First-principles data

intermetallic La$_2$PtGa$_5$ (space group Cmcm) was studied in r2SCAN, where its ρλ along the worst axis equals 37.6 ×10⁻¹⁶ Ω m². Within r2SCAN, Ba4Pt3Ga (space group Pmm2) is found to have a ρλ along the worst axis of 65.5 ×10⁻¹⁶ Ω m². La3Pd4Ag2 (space group C2/m) was studied in r2SCAN, where its ρλ along the worst axis equals 33.9 ×10⁻¹⁶ Ω m². S$_2$Sc$_6$Se$_3$Sn (space group C2/m) was studied in r2SCAN, where its ρλ along the worst axis equals 48.2 ×10⁻¹⁶ Ω m².